DFT results

Pt₃AgP [C2/m]; DFT (r2SCAN); DOS at the Fermi level (SOC included): 0.34 per eV per atom
Ca3NpPu2N6 [C2/m]; DFT (r2SCAN); DOS at the Fermi level (SOC included): 0.50 per eV per atom
Ta2Nb5W [I4/mmm]; DFT (r2SCAN); DOS at the Fermi level (SOC included): 1.21 per eV per atom; cohesive energy with SOC: 6.81 eV/atom
Sc₅Te₆ [P3̄m1]; r2SCAN+rVV10; DOS at the Fermi level (SOC included): 0.51 per eV per atom
CaCuBi [P6₃/mmc]; r2SCAN+rVV10; DOS at the Fermi level (SOC included): 0.06 per eV per atom
Li₂PtSi₃ [P6₃/mmc]; DFT (r2SCAN); DOS at the Fermi level (SOC included): 0.04 per eV per atom; cohesive energy with SOC: 4.23 eV/atom
MnNi₁₂Sn₃ [P4/mmm]; DFT (r2SCAN); DOS at the Fermi level (SOC included): 0.64 per eV per atom
Sc3HfIn4 [Pmma]; DFT (r2SCAN); DOS at the Fermi level (SOC included): 0.50 per eV per atom
Ca₃IrZn₃ [C2/m]; DFT (r2SCAN); DOS at the Fermi level (SOC included): 0.54 per eV per atom; cohesive energy with SOC: 2.78 eV/atom
Sn₂SbTe [I4₁/amd]; r2SCAN+rVV10; DOS at the Fermi level (SOC included): 0.37 per eV per atom
Hf3N2 [R-3c]; DFT (r2SCAN); DOS at the Fermi level (SOC included): 0.30 per eV per atom; cohesive energy with SOC: 7.08 eV/atom
La₃Au₂Zn₃ [Cmcm]; DFT (r2SCAN); DOS at the Fermi level (SOC included): 0.79 per eV per atom
Cr2CoPt8 [C2/m]; DFT (r2SCAN); DOS at the Fermi level (SOC included): 0.92 per eV per atom; cohesive energy with SOC: 5.02 eV/atom
Ca₅Au₆Si₄ [Cm]; DFT (r2SCAN); DOS at the Fermi level (SOC included): 0.36 per eV per atom
HfNiIr [Cmcm]; DFT (r2SCAN); DOS at the Fermi level (SOC included): 0.57 per eV per atom; cohesive energy with SOC: 6.36 eV/atom
MgPt₅P [P4/mmm]; DFT (r2SCAN); DOS at the Fermi level (SOC included): 0.41 per eV per atom; cohesive energy with SOC: 5.01 eV/atom
Ca₂Pd₅Bi [I4mm]; DFT (r2SCAN); DOS at the Fermi level (SOC included): 0.53 per eV per atom
LaZn2Sn2 [Cmcm]; DFT (r2SCAN); DOS at the Fermi level (SOC included): 0.31 per eV per atom
Ba₄Au₃S [Pm]; DFT (r2SCAN); DOS at the Fermi level (SOC included): 0.42 per eV per atom
Rh₄Si₃Sb [Pm]; DFT (r2SCAN); DOS at the Fermi level (SOC included): 0.20 per eV per atom
Cs₂AcCo₂O₆ [R3̄m]; r2SCAN+U; DOS at the Fermi level (SOC included): 0.38 per eV per atom
K₃Ce₂ThSe₆ [C2/m]; r2SCAN+rVV10; DOS at the Fermi level (SOC included): 0.65 per eV per atom
NiPtNbO₆ [P4₂nm]; r2SCAN+U; DOS at the Fermi level (SOC included): 0.43 per eV per atom
Sr₃Sn₁₃ [Amm2]; DFT (r2SCAN); DOS at the Fermi level (SOC included): 0.45 per eV per atom